* baddeleyite-type hafnium(IV) oxide, N substitutional on O complexed with a N substitutional on O (N_O–N_O), charge +4, at a 3-fold site of O, C1 symmetry, atom: one of the defect's two N, with 1 N and 3 Hf as neighbours: r2SCAN largest principal self-force constant with all other atoms frozen 130.8 eV/Å², on-site force constant along the intermediate principal axis (all other atoms fixed) 6.39 eV/Å², self-force constant along the softest principal axis with the rest of the lattice frozen 3.29 eV/Å²